DFT results

FE Hf0.5Zr0.5O2(111) (Pca2_1) between (111)-oriented rhodium plates with no voltage across them, 6 cation planes thick, ordered alloy, fcc Rh strained to fit the film, abrupt single-domain model, polarization counted from cubic fluorite, polarized from bottom to top, with one O vacancy just above cation plane 5 from the bottom (by its place in the cubic fluorite), on a site that is threefold in the bulk, one per 45 Å², neutral cell, planes counted from the interface that the polarization points away from / r2SCAN+rVV10 (remark: not checked against measurements; the defect is spread over several sites) / defect-induced band-edge shift in cation plane 1 (referenced to EF): -0.13 eV / defect-induced band-edge shift in cation plane 2 (referenced to EF): -0.26 eV / defect-induced band-edge shift in cation plane 3 (referenced to EF): -0.40 eV / defect-induced band-edge shift in cation plane 4 (referenced to EF): -0.55 eV / defect-induced band-edge shift in cation plane 5 (referenced to EF): -0.72 eV / defect-induced band-edge shift in cation plane 6 (referenced to EF): 0.00 eV
MFM capacitor at 0 V (ferroelectric: Pca21 Hf0.5Zr0.5O2 (001), both electrodes: Co-terminated CoSi2 (001)), 8 cation planes thick, ordered alloy, fluorite-type CoSi2 strained to fit the film, abrupt single-domain model, polarization counted from cubic fluorite, polarized from bottom to top, with one O vacancy in the outermost layer at the top interface, one per 53 Å², neutral cell, planes counted from the interface that the polarization points away from / r2SCAN+rVV10 (remark: not checked against measurements; the electrode is strained by up to 5.1%) / defect-induced band-edge shift in cation plane 1 (referenced to EF): -0.04 eV / defect-induced band-edge shift in cation plane 2 (referenced to EF): -0.07 eV / defect-induced band-edge shift in cation plane 3 (referenced to EF): -0.10 eV / defect-induced band-edge shift in cation plane 4 (referenced to EF): -0.12 eV / defect-induced band-edge shift in cation plane 5 (referenced to EF): -0.14 eV / defect-induced band-edge shift in cation plane 6 (referenced to EF): -0.15 eV
short-circuited MoSi2(110)/wurtzite AlN(0001)/MoSi2(110) capacitor, 8 cation planes thick, tetragonal MoSi2 strained to fit the film, abrupt single-domain model, polarized from bottom to top, with one N moved from the film's outermost layer into the electrode at the top interface, one per 75 Å², neutral cell, planes counted from the interface that the polarization points away from / r2SCAN+rVV10 (remark: not checked against measurements; an electrode reconstructed) / defect-induced band-edge shift in cation plane 1 (referenced to EF): -0.07 eV / defect-induced band-edge shift in cation plane 2 (referenced to EF): -0.16 eV / defect-induced band-edge shift in cation plane 3 (referenced to EF): -0.26 eV / defect-induced band-edge shift in cation plane 4 (referenced to EF): -0.36 eV / defect-induced band-edge shift in cation plane 5 (referenced to EF): -0.45 eV / defect-induced band-edge shift in cation plane 6 (referenced to EF): -0.50 eV
ferroelectric orthorhombic (Pca2_1) Hf0.5Zr0.5O2(001) sandwiched between RuAl(110) electrodes under short-circuit conditions, 8 cation planes thick, ordered alloy, CsCl-type RuAl strained to fit the film, abrupt single-domain model, polarization counted from cubic fluorite, polarized from bottom to top, with one O moved from the film's outermost layer into the electrode at the top interface, one per 79 Å², neutral cell, planes counted from the interface that the polarization points away from / r2SCAN+rVV10 (remark: not checked against measurements) / defect-induced band-edge shift in cation plane 1 (referenced to EF): 0.00 eV / defect-induced band-edge shift in cation plane 2 (referenced to EF): -0.01 eV / defect-induced band-edge shift in cation plane 3 (referenced to EF): -0.01 eV / defect-induced band-edge shift in cation plane 4 (referenced to EF): -0.02 eV / defect-induced band-edge shift in cation plane 5 (referenced to EF): -0.03 eV / defect-induced band-edge shift in cation plane 6 (referenced to EF): -0.05 eV
ferroelectric o-phase (Pca21) Hf0.5Zr0.5O2 (111) layer between two grounded Ru (0001) contacts, 6 cation planes thick, ordered alloy, hcp Ru strained to fit the film, abrupt single-domain model, polarization counted from cubic fluorite, polarized from bottom to top, with one O vacancy in the outermost layer at the bottom interface, one per 45 Å², neutral cell, planes counted from the interface that the polarization points away from / r2SCAN+rVV10 (remark: not checked against measurements) / defect-induced band-edge shift in cation plane 1 (referenced to EF): -0.02 eV / defect-induced band-edge shift in cation plane 2 (referenced to EF): -0.13 eV / defect-induced band-edge shift in cation plane 3 (referenced to EF): -0.08 eV / defect-induced band-edge shift in cation plane 4 (referenced to EF): -0.05 eV / defect-induced band-edge shift in cation plane 5 (referenced to EF): -0.03 eV / defect-induced band-edge shift in cation plane 6 (referenced to EF): -0.01 eV
ferroelectric o-phase (Pca21) Hf0.5Zr0.5O2 (001) layer between two grounded Mo (110) contacts, 8 cation planes thick, ordered alloy, bcc Mo strained to fit the film, abrupt single-domain model, polarization counted from cubic fluorite, polarized from bottom to top, with one O vacancy between cation planes 3 and 4 from the bottom, on a site that is threefold in the bulk, one per 79 Å², neutral cell, planes counted from the interface that the polarization points away from / r2SCAN+rVV10 (remark: not checked against measurements; the defect is spread over several sites) / defect-induced band-edge shift in cation plane 1 (referenced to EF): -0.23 eV / defect-induced band-edge shift in cation plane 2 (referenced to EF): -0.49 eV / defect-induced band-edge shift in cation plane 3 (referenced to EF): -0.53 eV / defect-induced band-edge shift in cation plane 4 (referenced to EF): -0.47 eV / defect-induced band-edge shift in cation plane 5 (referenced to EF): -0.31 eV / defect-induced band-edge shift in cation plane 6 (referenced to EF): -0.15 eV
zero-bias junction of FE Hf0.5Zr0.5O2(001) (Pca2_1) with O-terminated IrO2(100) on both sides, 8 cation planes thick, ordered alloy, rutile IrO2 strained to fit the film, abrupt single-domain model, polarization counted from cubic fluorite, polarized from bottom to top, with one O vacancy in the outermost layer at the bottom interface, one per 79 Å², neutral cell, planes counted from the interface that the polarization points away from / r2SCAN+rVV10 (remark: not checked against measurements; the film became distorted at an interface) / defect-induced band-edge shift in cation plane 1 (referenced to EF): -0.26 eV / defect-induced band-edge shift in cation plane 2 (referenced to EF): -0.47 eV / defect-induced band-edge shift in cation plane 3 (referenced to EF): -0.41 eV / defect-induced band-edge shift in cation plane 4 (referenced to EF): -0.28 eV / defect-induced band-edge shift in cation plane 5 (referenced to EF): -0.24 eV / defect-induced band-edge shift in cation plane 6 (referenced to EF): -0.19 eV
a shorted capacitor of polar (Pca21) Hf0.5Zr0.5O2 (001) between RhAl(110) electrodes, 8 cation planes thick, ordered alloy, CsCl-type RhAl strained to fit the film, abrupt single-domain model, polarization counted from cubic fluorite, polarized from bottom to top, with one O moved from the film's outermost layer into the electrode at the bottom interface, one per 79 Å², neutral cell, planes counted from the interface that the polarization points away from / r2SCAN+rVV10 (remark: not checked against measurements; an electrode reconstructed) / defect-induced band-edge shift in cation plane 1 (referenced to EF): -0.04 eV / defect-induced band-edge shift in cation plane 2 (referenced to EF): -0.06 eV / defect-induced band-edge shift in cation plane 3 (referenced to EF): -0.06 eV / defect-induced band-edge shift in cation plane 4 (referenced to EF): -0.03 eV / defect-induced band-edge shift in cation plane 5 (referenced to EF): -0.02 eV / defect-induced band-edge shift in cation plane 6 (referenced to EF): -0.01 eV